Calculated properties

LAK on r2SCAN geometries predicts that an O atom (bonded to 3 In; 3.41 Å from the defect) at an O vacancy holding two H (charge 0; as two H on metals; the missing O was bonded to 2 Ga and 1 Zn; nearest metals Ga at 1.9 Å, Zn at 2.1 Å, Ga at 2.5 Å, Ga at 3.1 Å and Zn at 3.4 Å) in InGaZnO$_4$ in the amorphous phase (remark: such values missed their lab check; a learned potential made the glass) has a C_Q(¹⁷O) of 4.27 MHz.

HSE06 on r2SCAN geometries gives an O atom (bonded to 2 In, 1 Ga and 1 Zn; 2.61 Å from the defect) at an O vacancy holding one H (charge -1; as H on metal; the missing O was bonded to 1 In, 1 Ga and 1 Zn; nearest metals Ga at 1.4 Å, In at 1.8 Å, Zn at 2.2 Å, In at 3.2 Å and Zn at 3.3 Å) in In-Ga-Zn oxide (amorphous, 4:2:3 metal atomic ratio) (remark: such values missed their lab check; a learned potential made the glass; it may ionize in a larger cell; metals trap two of the electrons, and in HSE06 such forms are almost never as stable as charge +1) a C_Q(¹⁷O) of 2.39 MHz.